According to PBE0, a S<sub>O</sub>-O<sub>i</sub> pair in baddeleyite-type hafnia (remark: S_O–O_i(+6) has rearranged away from the named sites; S_O–O_i(+6) may not be converged; the host may rearrange around S_O(+6); S_O(+6) may not be converged) has an E<sub>b</sub> for S<sub>O</sub><sup>6+</sup> + O<sub>i</sub><sup>0</sup> -> (S<sub>O</sub>-O<sub>i</sub>)<sup>6+</sup> (positive = bound) of 3.35 eV. According to HSE, a S<sub>O</sub>-Li<sub>i</sub> pair in α-quartz silicon dioxide (remark: the host may rearrange around S_O–Li_i(0)) has an E<sub>b</sub> for neutral pair from neutral constituents (positive = bound) of 0.06 eV. According to r²SCAN, a Ga<sub>Zr</sub>-Y<sub>Zr</sub> pair in m-zirconium dioxide has an E<sub>b</sub> for Ga<sub>Zr</sub><sup>1-</sup> + Y<sub>Zr</sub><sup>1-</sup> -> (Ga<sub>Zr</sub>-Y<sub>Zr</sub>)<sup>2-</sup> (positive = bound) of 0.04 eV. At the HSE level, a C<sub>Al</sub>-V<sub>O</sub> pair in sapphire (aluminum oxide) (remark: C_Al–v_O(-4) can rearrange into a lower defect; C_Al–v_O(-4) may not be converged; C_Al–v_O can rearrange into a lower defect; the host may rearrange around C_Al–v_O(-4); the host may rearrange around C_Al(-3)) shows an E<sub>b</sub> for Fermi level at the conduction band minimum (positive = bound) of 1.93 eV. According to HSE, an Al<sub>Zr</sub>-Ta<sub>Hf</sub> pair in HZO (#7) (ordered alloy structure) (remark: some electrons of Al_Zr–Ta_Hf(-4) may be the host's own; some electrons of Ta_Hf(-3) may be the host's own) has an E<sub>b</sub> for Al<sub>Zr</sub><sup>1-</sup> + Ta<sub>Hf</sub><sup>3-</sup> -> (Al<sub>Zr</sub>-Ta<sub>Hf</sub>)<sup>4-</sup> (positive = bound) of -0.19 eV.